First-principles data

| Compound | Space group | System | Functional | Remark | Result |
|---|---|---|---|---|---|
| Cs2HfCl4F2 | C2/m | - | r²SCAN+rVV10 | - | density 4.02 g/cc; energy relative to competing phases 36 meV/atom; E_coh 4.54 eV/atom |
| RbScAs2O7 | P2_1/c | - | r²SCAN | - | density 3.69 g/cc; energy relative to competing phases -38 meV/atom; E_coh 4.91 eV/atom |
| K2TaSbO6 | R-3m | - | r²SCAN | without LO-TO splitting | maximum zone-center phonon frequency (no LO-TO splitting) 906 cm-1 |
| PbWO3(TeO3) | Cm | - | HSE | - | calculated Eg (direct) 3.88 eV |
| iridium ditelluride | P-3m1 | - | phonons alone in r²SCAN, at 300 K | - | r2SCAN electron mean free path at room temperature 3.7 nm |
| tetradymite-type Hf2PTe2 | - | - | r²SCAN+rVV10 | - | formation energy -1.18 eV/atom |
| strontium orthogermanate | Pna2_1 | - | r²SCAN | - | max. k_t² 1.2 %; maximum longitudinal piezoelectric strain coefficient 6.9 pC/N; piezoelectric coefficient e33 along the direction of its maximum 0.45 C/m²; highest e31,f of a substrate-clamped film 0.60 C/m²; maximum longitudinal piezoelectric voltage coefficient 60.4 mV m/N; maximum piezoelectric energy-harvesting FOM (e31,f)²/(ε_0ε_r) 3.3 GPa |
| lithium copper niobium oxide Li3CuNb4O8 | P6_3/mmc | - | r²SCAN+rVV10 | - | formation energy -2.39 eV/atom |
| lithium nickel molybdenum oxide Li2Ni2MoO5 | P-1 | - | r²SCAN+U | - | largest atomic magnetic moment 1.68 μ_B; saturation magnetisation μ_0M_s 0.25 T; lowest energy among non-FM spin configurations, referenced to FM -30 meV per magnetic atom |
| BaSr2TeO6 | P2_1/c | - | r²SCAN | - | net spin moment 0.00 μB per atom |
| ZnGe2As2S2 | P-3m1 | - | HSE | - | calculated Eg (direct) 2.03 eV |
| thallium bismuth disulfide | Fd-3m | - | r²SCAN | - | formation energy -0.47 eV/atom |
| Li3PbSb3Te7 | R3 | - | HSE | - | calculated Eg (direct) 1.05 eV |
| CaAs | P-62m | - | r²SCAN+rVV10 | - | net spin moment 0.00 μB per atom |
| BeICl | Cmmm | temperature: 300, bands: hse06, carriers: holes, doping: 19 | phonons at Γ and the response to a field (r²SCAN+rVV10) | - | static dielectric constant εs (AMSET input) 4.3; effective polar-optical-phonon (POP) energy 66 meV |
| SbBr3 | P63 | - | r²SCAN+D3 | - | hole effective mass in the heaviest direction 3.999 m₀; splitting between the top two valence bands at the VBM 0.13 eV; ⟨m*⟩(heavier carrier)/⟨m*⟩(lighter carrier) 4.29; max(⟨me*⟩, ⟨mh*⟩) 3.68 m₀ |
| Ba2ZrSi2O8 | Immm | - | r²SCAN | - | calculated E_gap 4.61 eV |
| BiCdAsBr2 | P3m1 | - | r²SCAN | - | hole effective mass in the heaviest direction 0.70 m₀; hole density-of-states effective mass 2.96 m₀; splitting between the top two valence bands at the VBM 0.00 eV; smallest separation ΔE_min to the next band for near-edge hole states 0.00 eV; average in-plane hole effective mass 0.67 m₀ |
| lanthanum copper antimonide LaCuSb2 | Cmcm | - | r²SCAN+rVV10 | - | net spin moment 0.00 μB per atom |
| Sr3SiI2 | Immm | - | r²SCAN+rVV10 with independent particles and r²SCAN+rVV10's gap, where absorption reaches 1 per μm | by direct transitions alone, 0.29 eV above the indirect gap | photon energy at α = 1 × 10⁴ cm⁻¹ 0.50 eV |
| rock-salt titanium(IV) carbide | Fm-3m | - | r²SCAN, for the best-conducting or the mean polarisation | above a zero of ε1 at 0.77 eV that is too damped to count | first plasmon energy Ep (best-conducting or mean polarisation) 11.97 eV |
| Sc-Tc-Rh compound Sc2TcRh | Fm-3m | - | r²SCAN | - | density 7.26 g/cc; energy relative to competing phases 125 meV/atom; E_coh 5.48 eV/atom; electronic density of states at the Fermi level N(EF) 0.85 per eV per atom |
| Cs2AuCl4 | Cmmm | - | r²SCAN+rVV10 | - | density 4.35 g/cc; energy relative to competing phases 40 meV/atom; E_coh 3.09 eV/atom |
| thorium tantalum carbide ThTaC2 | R-3m | - | the learned potential PET-MAD, at its own relaxed structure and not DFT's | - | equilibrium volume predicted by a machine-learned interatomic potential 14.26 A^3/atom; ML-potential energy of formation for structures optimised with the same potential -0.470 eV/atom; energy relative to competing phases from a machine-learning potential at its own optimized geometries 113 meV/atom |